Computed values

Formula, Case, Theory, Remark, net Mo growth per cycle at 300 °C [atoms/nm²], net Mo growth per cycle at 400 °C [atoms/nm²]
"thermal ALD of Mo on Mo(321) from MoCl4, then B2H6", "doses: 10 Pa for 2 s then 100 Pa for 10 s, with 5 s purges", a mean-field microkinetic model on optB88-vdW//rev-vdW-DF2 (worse than guessing on published processes), "this model missed its lab check; every site acts as a step edge in the model; saturation is unsure, as dense layers rebuild the surface; self-limited growth, with solid MoB favoured", 7.3, 7.7